Calculated properties

In6WO12 (space group R-3) / the study of doping limits (r2SCAN, against HSE06's band edges) / n-type pinning energy below the CBM 0.02 eV / p-type doping limit above the VBM 2.08 eV / doping limit (lesser of n-type and p-type) 0.02 eV
GeSi₇O₁₆ (space group P3₁21) / HSE06 / mean atomic volume 13 A^3/atom
Cu₆TaNbTe₈ (space group P4̄m2) / HSE06 / theoretical energy band gap 1.6 eV
CsCdP (space group P4/nmm) / HSE06 / theoretical direct band gap 1.13 eV / theoretical SOC-corrected band gap 1.03 eV